Computed values

* single Ar atom inserted into amorphous TiN, in one cell, at the most stable site, with nearby atoms Ti 2.44, Ti 2.61, Ti 2.64, N 2.69 Å away: r²SCAN (remark: a most stable site has a host atom moved to another place, and a lower one may have been missed; a learned potential made the glass) Bader charge on Ar -0.14 e, approximate partial atomic volume of argon 7.7 Å³, maximum atomic displacement in the host (occurring for Ti) 5.62 angstrom
* amorphous La2Si2O7, one Ar atom, at one cell's lowest site, centred 1.57 Å from the nearest atom of the undisturbed glass, closest contact Ar to O 3.03 Å, at rest: r2SCAN+rVV10 (remark: a learned potential made the glass; bonds of the glass change) Bader charge on Ar -0.02 e, largest shift in position of a host atom 2.11 angstrom, glass deformation energy E_def 0.69 eV, residual strain energy E_strain after removing the gas 0.59 eV
* single Ar atom inserted into amorphous TiSi, in one cell, at the highest saddle of the easiest endless path, with nearby atoms Ti 2.34, Ti 2.40, Ti 2.45, Si 2.68 Å away: r²SCAN (remark: a learned potential made the glass) Bader charge on Ar -0.29 e, approximate partial atomic volume of argon 32.0 Å³, maximum atomic displacement in the host (occurring for Si) 1.68 angstrom
* amorphous SiOₓ with x = 1.5 (modelled as Si44O66), one Ar atom, at one cell's lowest site, centred 3.08 Å from the nearest atom of the undisturbed glass, closest contact Ar to O 3.14 Å, at rest: r2SCAN+rVV10 (remark: the glass is a bond-switching model) Bader charge on Ar 0.00 e, largest shift in position of a host atom 0.07 angstrom, glass deformation energy E_def 0.01 eV
* hydrogenated amorphous silicon, with 10% H (modelled as H12Si108), one Ar atom, at one cell's bottleneck, in a ring of 11 Si atoms, centred 2.18 Å from the nearest atom of the undisturbed glass, closest contact Ar to Si 2.61 Å, at the transition state: r2SCAN+rVV10 (remark: a learned potential made the glass) Bader charge on Ar -0.17 e, largest shift in position of a host atom 0.62 angstrom, glass deformation energy E_def 1.51 eV
* Sc2O3 glass, one Ar atom, at rest in the lowest-energy site of one cell, centered 0.81 Å from the nearest atom of the pristine glass, shortest contact Ar–O 2.64 Å: r2SCAN+rVV10 (remark: a learned potential made the glass; bonds of the glass change) Bader charge on Ar -0.04 e, largest shift in position of a host atom 1.83 angstrom, glass deformation energy E_def 1.10 eV, residual strain energy E_strain after removing the gas 0.20 eV